DFT results

| Crystal | Space group | Theory | Theoretical band-gap energy [eV] | measured |
|---|---|---|---|---|
| MgAlAsSe | #25 | HSE06 hybrid DFT | 2.35 | - |
| SnICl | #62 | HSE06 hybrid DFT | 3.01 | - |
| trifluorosulfonium tetrafluoroborate | #121 | r2SCANh | 7.52 | - |
| LiNbO3-type zinc metatitanate | #161 | TASK | 3.61 | ZnTiO3 (R-3): band gap 3.1 eV |
| Nb₂Mo₄O₁₇ | #2 | HSE06 hybrid DFT | 2.87 | - |
| Ti₃SnO₈ | #71 | HSE06 hybrid DFT | 3.44 | - |
| Cu5HgSn2Te4Se4 | P2 | r2SCAN meta-GGA | 0.00 | - |
| CsKNaAlH₂F₄ | #119 | HSE06 hybrid DFT | 6.98 | - |
| Cs₂Te₃ | #36 | DD-RSH-CAM with spin-orbit coupling | 1.53 | - |
| KGaAl₂SnP₄ | #186 | HSE06 hybrid DFT | 1.26 | - |
| NaGa₃(SeO₄)₂F₆ | #166 | G0W0 with spin-orbit coupling | 7.34 | - |
| Mg4TiN4 | P-1 | HSE06 hybrid DFT | 2.78 | - |
| Ag₂BeSiS₄ | #82 | HSE06 hybrid DFT | 3.38 | - |
| Cs2ZrO3 | Cmcm | DD-r2SCANH with spin-orbit coupling | 6.87 | - |
| Zn(OH)₂·H₂O | #1 | HSE06 hybrid DFT | 5.18 | - |
| BaBeSi | #194 | r2SCAN meta-GGA | 0.00 | - |